Simulation summary

## H-atom loss on electron ionization of gaseous SiH(OSiH3) (products: Si(OSiH3)⁺ + H + 2 e⁻)
PBE0-D3(BJ)//ωB97X-D3(BJ) results
remark: not checked against measurements
thermochemical threshold energy at 0 K: 9.35 eV

## gas-phase dissociative electron attachment e⁻ + InMe2Ph → InMe2⁻ + Ph
ωB97M-V//ωB97X-D3(BJ) results
remark: not checked against measurements
thermochemical threshold energy at 0 K: 1.99 eV

## gas-phase dissociative electron attachment e⁻ + ZnMe2(NHMe2) → ZnMe(NHMe2)⁻ (as loosely held pieces) + CH3
r2SCAN-D4//ωB97X-D3(BJ) results
remark: not checked against measurements
thermochemical threshold energy at 0 K: 2.35 eV

## the gas-phase dissociative ionization e⁻ + SiMeBr → SiBr⁺ + CH3 + 2 e⁻
r2SCAN-D4//ωB97X-D3(BJ) results
remark: not checked against measurements
thermochemical threshold energy at 0 K: 10.27 eV